orthorhombic Ba3InAsP2 (Cmce, No. 64) (gap: HSE06, wavelength: 589, thickness: 50) was studied in r²SCAN with independent particles and HSE06's gap, where its spread of the onset of absorption between polarisations equals 0.19 eV, its absorption coefficient at 589 nm equals 8.91 per μm, its limiting solar efficiency of a film 50 nm thick equals 13.4 % and its electronic permittivity by independent particles equals 8.16.
trigonal HfMoTe2SeS (P-3m1, No. 164) (temperature: 300, bands: hse06) was studied in derived from Boltzmann transport at a constant relaxation time (r²SCAN's bands fitted to HSE06's, with spin-orbit coupling), and from Boltzmann transport with scattering in proportion to the density of states (r²SCAN's bands fitted to HSE06's, with spin-orbit coupling), where its Seebeck coefficient without doping at 300 K on which both models agree equals -148 μV/K.
Within AMSET without the carriers' screening of phonons (r²SCAN's bands fitted to HSE06's, with spin-orbit coupling), monoclinic thallium copper hafnium telluride (TlCuHfTe3) (P2_1/m, No. 11) (temperature: 600, bands: hse06, carriers: electrons, doping: 19) is found to have a mobility of electrons at 600 K by AMSET of 14 cm²/(V s), a mobility of electrons at 600 K by AMSET along the second-best axis of 10 cm²/(V s), a share of polar phonons in the pure crystal's scattering of electrons at 600 K of 97 %, a rate at which polar phonons scatter electrons in the pure crystal at 600 K of 195.3 per ps, a mobility with 10¹⁹ electrons per cm³ at 600 K by AMSET of 13 cm²/(V s) and a conductivity with 10¹⁹ electrons per cm³ at 600 K by AMSET of 21 S/cm.
Within HSE, In4Ta4O3(CN2)F16 (I4mm) (no spin) is found to have an energy of formation of -2.56 eV per atom.
NaLiTiOF4 (Pnma) was studied in r²SCAN+rVV10, where its density equals 2.73 g/cm³ and its cohesive energy equals 5.09 eV/atom.
Within r²SCAN, orthorhombic Mg-Cu-Ga compound MgCu6Ga6(031) (Immm, No. 71) is found to have a work function of 4.46 eV.
rhombohedral scandium bromide (ScBr3) (R-3c, No. 167) was studied in r²SCAN, where its volume equals 29.2 Å³ per atom.
cubic Sc-Cu-Sn compound ScCuSn (F-43m, No. 216) was studied in r²SCAN, with independent particles, where its film's extinction coefficient k at 365 nm equals 2.44 and its film's refractive index n at 365 nm equals 2.88.
Within r²SCAN, tetragonal aluminum bismuth arsenide (Al2BiAs) (I-42d, No. 122) is found to have a volume of 27.1 Å³ per atom.
Within r²SCAN, monoclinic lanthanum lutetium vanadium oxide (La2LuV3O12) (C2/c, No. 15) is found to have an energy of formation of -3.24 eV per atom.
orthorhombic copper platinum oxide (CuPtO2) (Pmna, No. 53) was studied in r²SCAN+rVV10, where its density equals 10.35 g/cm³, its energy above competing phases equals -31 meV/atom and its cohesive energy equals 4.65 eV/atom.
Within r²SCAN, WRe2N (P-6m2) (remark: with spin-orbit coupling) is found to have an energy above competing phases of 72 meV/atom.
Within a calculation of effective masses (r²SCAN on HSE06's structure, without spin-orbit coupling), tetragonal Zn2BeSe2Br2 (P-4m2, No. 115) is found to have a distance from the electrons' edge to the other spin's of 0.00 eV, an electrons' distance to the next band at their edge of 0.26 eV, a holes' least distance to the next band, among the states near their edge of 0.00 eV, a hole mass in the lightest direction of 1.07 mₑ, a distance from the holes' edge to the other spin's of 0.00 eV and a holes' distance to the next band at their edge of 0.00 eV.
Within r²SCAN, tetragonal Os-Pt-Al compound OsPtAl2(101) (P4/mmm, No. 123) is found to have a work function of 4.78 eV.
Within HSE, orthorhombic lanthanum yttrium tin oxide (LaYSn2O7) (Imma, No. 74) is found to have a theoretical band gap of 4.46 eV.
Within r²SCAN, rhombohedral bismuth scandium selenide (BiScSe3) (R3m, No. 160) is found to have a theoretical band gap of 1.58 eV.
The (10-14) surface of BaPt2Au (R-3m) was studied in GGA-PBEsol, where its surface energy equals 0.97 J/m².
monoclinic indium hafnium oxide (In8Hf2O15) (C2/c, No. 15) was studied in r²SCAN, where its net moment equals 0.00 μB per atom.
hexagonal ordered NbSe0.25S0.75 (P-6m2, No. 187) was studied in GGA-PBEsol, where its energy of formation equals -0.99 eV per atom.
tetragonal sodium copper indium telluride (NaCuIn2Te4) (I-4, No. 82) (temperature: 300) was studied in r²SCAN, where its lattice thermal conductivity along c at 300 K by the Boltzmann equation in r2SCAN equals 1.52 W/(m K).
Within r²SCAN, CuAuAl2Te4 (I-42m) is found to have a density of 5.99 g/cm³, an energy above competing phases of 34 meV/atom and a cohesive energy of 3.32 eV/atom.
triclinic SnC2NH8I3 (P1, No. 1) was studied in optB86b-vdW, where its energy of formation equals -0.32 eV per atom.
Within r²SCAN+rVV10, triclinic terbium iron chromium oxide (Tb4FeCr3O12) (P-1, No. 2) (temperature: 300) is found to have a share of the heat-carrying phonons' scattering that is by four-phonon collisions at 300 K by the Boltzmann equation in r2SCAN of 6.7 % and a free path beyond which half of the heat is carried at 300 K by the Boltzmann equation in r2SCAN of 80.6 nm.
Within r²SCAN+rVV10, rhombohedral lithium lead telluride (Li4PbTe3) (R-3m, No. 166) is found to have a density of 4.97 g/cm³, an energy above competing phases of 17 meV/atom and a cohesive energy of 3.13 eV/atom.
cubic double perovskite Ba2ScTaO6(210) was studied in r²SCAN, where its surface energy equals 1.39 J/m².
rhombohedral Ca3NdTbTe3Se2 (R3m, No. 160) was studied in r²SCAN, where its density equals 5.48 g/cm³, its energy above competing phases equals 41 meV/atom and its states at Fermi level equals 0.23 per eV per atom.
Within r²SCAN, tetragonal Mn-Co compound Mn4Co (I4/mmm, No. 139) is found to have a density of 6.86 g/cm³, an energy above competing phases of 19 meV/atom, a cohesive energy of 3.64 eV/atom and a states at Fermi level of 0.52 per eV per atom.
Within r²SCAN, triclinic cerium hafnium oxide (CeHf7O16) (P1, No. 1) is found to have a shear modulus of 88 GPa and a Young's modulus of 231 GPa.
Within MPB, on r²SCAN with the gap of HSE06, tetragonal zinc beryllium telluride (ZnBeTe2) (I-42d, No. 122) is found to have a least pitch of two waveguides at 633 nm of 594 nm.
Within r²SCAN, quasi-harmonic to first order, LaBeB3O7 (Pc) is found to have a mean linear thermal expansion at 300 K by r2SCAN of 7.0 10⁻⁶/K, a mean linear thermal expansion from 300 to 1000 K by r2SCAN of 9.1 10⁻⁶/K, a mean Grüneisen parameter at 300 K by r2SCAN of 1.39 and a thermal pressure coefficient at 300 K by r2SCAN of 3.57 MPa/K.
tetragonal CdIn2SiAs4(101) (I-42m, No. 121) was studied in r²SCAN+rVV10, where its surface energy equals 0.87 J/m².
Within r²SCAN, hexagonal Tb-Ga compound TbGa3 (P6_3/mmc, No. 194) is found to have a resistivity at 300 K of 20.8 μΩ cm.